Computed values

formula & system & functional & remark & result \\
\hline
amorphous SiO2 with 1.4 free OH per nm² & etch step (*O)3SiF + HF(g) + NH3(g) → (*O)2SiF2 + *OH + NH3(g) (HF breaking the Si-O back bond, with NH3 as the proton's relay), at the Si that starts bonded to F at 1.58, O at 1.62, O at 1.64 and O at 1.66 Å, whose 1.66 Å bond breaks, 1.45 nm² cell & rev-vdW-DF2//r2SCAN+rVV10 & not checked against measurements; one patch of a glass that a learned potential made; one site of one small amorphous model; other bonds change too; the surface is metastable, as it has a lower form & ΔE$_{rxn}$ with reactants and products at infinite separation -1.63 eV; desorption energy of the gas-phase product 0.60 eV \\
hydroxylated wurtzite ZnO(0001), OH_br density = 5.6 nm⁻² (br = bridging) & reaction O-H* + O-Zn(OH)* → (O)2Zn* + H2O (condensation; following O-H* + ZnMe2 → O-ZnMe* + CH4 and then O-ZnMe* + H2O → O-Zn(OH)* + CH4; the grafted Zn is bonded to one O and one OH of the surface), A = 1.08 nm² per surface cell & RPBE//r2SCAN+rVV10 & not checked against measurements; may be largely strain; the polar slab has an unscreened field & ΔE$_{rxn}$ (separated products) 1.54 eV; energy change of reaction up to the adsorbed products 0.97 eV; E$_{des}$ of the gaseous product 0.57 eV \\
the reaction SiHF3* → SiHF2* + F* on Si-terminated ZrSi2(021) (axes c < a < b) & - & RPBE//rev-vdW-DF2 & not checked against measurements & energy of reaction with all species adsorbed separately -0.35 eV \\
decomposition of surface-bound CH$_3$ to surface-bound CH$_2$ and H on Si-terminated PtSi(011) (b < a < c) bearing an Si precoverage of 15.8 per nm² & in-plane cell area 1.58 nm² & optB88-vdW//rev-vdW-DF2 & not checked against measurements; the surface itself rearranges; the layer rearranges into a lower form than its reference; an adsorbed state may be short-lived; the search may have missed a lower arrangement of the layer & energy of reaction with all species adsorbed separately 0.20 eV \\
BH$_3$* dissociating to BH$_2$* + H* on Ir(111) at 2.5 Me-amd/nm² & 1.61 nm² cell, Me-amd: N,N'-dimethylacetamidinate & RPBE//rev-vdW-DF2 & not checked against measurements & energy of reaction with all species adsorbed separately 0.35 eV \\
formation of HfBr* and HBr* from HfBr$_2$* and H* on the silicon-terminated HfSi(210) surface (indexed with b < c < a) & - & r2SCAN+rVV10//rev-vdW-DF2 & this method puts whole depositions too far uphill & energy of reaction with all species adsorbed separately 2.72 eV \\
the reaction CHCHCCHO* + O* → CHCHCCO* + OH* on Rh(100) & - & r2SCAN+rVV10//rev-vdW-DF2 & not checked against measurements & energy of reaction with all species adsorbed separately 0.28 eV \\
hydrogen-terminated germanium (111) with one Ge-H bond per top-layer atom & etch step (*Ge)GeF3 + HF(g) + NH3(g) → *GeH + GeF4(g) + NH3(g) (HF breaking the last Ge-Ge back bond, with NH3 as the proton's relay; once the site has reacted with 2 HF), simulation cell of 1.25 nm² & r2SCAN+rVV10 & not checked against measurements; may include the relief of strain in an etched pit & ΔE$_{rxn}$ with reactants and products at infinite separation 0.21 eV; ΔE (separated reactants → adsorbed products) -0.35 eV; energy cost of releasing both volatile products from the surface into the gas phase 0.55 eV \\
elementary step CH$_3$NH$_2$* → CH$_3$* + NH$_2$* on the Al-terminated D0₂₃-ZrAl$_3$(110) slab & - & r2SCAN+rVV10//rev-vdW-DF2 & not checked against measurements & energy of reaction with all species adsorbed separately -1.21 eV \\
LaF3(0001) & ligand transfer F* + BCl3 → Cl* + BFCl2, which hands Cl to a top La atom (originally bonded to 9 F; already with 2 Cl in place of as many F), 1.33 nm² cell & HSE06-D3(BJ)//r2SCAN+rVV10 & not checked against measurements; other bonds change too & ΔE (most strongly bound state found → separated products) 1.25 eV \\
surface reaction HCN* → CH* + N* over θ-CuAl$_2$(101) (Al/Cu termination) & - & rev-vdW-DF2 & not checked against measurements; the surface itself rearranges & energy of reaction with all species adsorbed separately -0.51 eV \\
reaction AlH(EtCp)* → AlH* + (EtCp)* on Al-terminated NiAl(100) & - & r2SCAN+rVV10//rev-vdW-DF2 & this method puts whole depositions too far uphill; an adsorbate's ring lies on the surface, and has nearly left its metal & energy of reaction with all species adsorbed separately -0.80 eV \\